Computed values

| Formula | Symmetry | System | Method | Result |
|---|---|---|---|---|
| HfCuF6 | R-3 | - | PBEsol | DOS near E$_F$ (about ±0.4 eV) 0.330 states/eV per atom; spin polarisation near the Fermi level -99.64 %; maximum site-projected spin moment 0.776 Bohr magnetons |
| Zr$_3$S$_2$Se$_2$Te$_2$ | P3m1 | P3m1 order with 16% unlike pairs | rev-vdW-DF2 | DOS near E$_F$ (about ±0.4 eV) 0.578 states/eV per atom |
| Ba$_3$Sr$_3$Pb$_2$SbGe$_3$ | C2 | -1% biaxial strain in the (010) plane | r2SCAN | DOS near E$_F$ (about ±0.4 eV) 0.486 states/eV per atom; strain energy 1.610 meV atom⁻¹; mean in-plane normal stress in the tension-positive convention -0.777 GPa |
| La-Ce-Sn-Bi compound LaCe$_2$Sn$_3$Bi$_6$ | C2/m | - | r2SCAN | DOS near E$_F$ (about ±0.4 eV) 1.347 states/eV per atom |